Computed values

| formula | space group | system | functional | result |
|---|---|---|---|---|
| Ta₂TiGe₃C₆ | P3m1 | - | LDA | density of states within about 0.4 eV of the Fermi energy 0.309 states/eV per atom |
| U2CoS5 | C2/c | +4.5% biaxial strain in the (001) plane | PBEsol+SOC | density of states within about 0.4 eV of the Fermi energy 1.400 states/eV per atom; maximum site-projected spin moment 1.367 Bohr magnetons; magnitude of the largest atomic orbital magnetic moment 1.680 Bohr magnetons |